HISS run on monoclinic HfO2 [P2_1/c], hafnium-site iridium, net spin 0 μB at charge -5 and 1 μB at charge -6, in a metastable form at charge -5 (remark: the same atoms are lower as another defect; an unsure charge correction; such values missed their lab check) finished: vertical electron photoionization energy of the defect in charge state -6 = 1.74 eV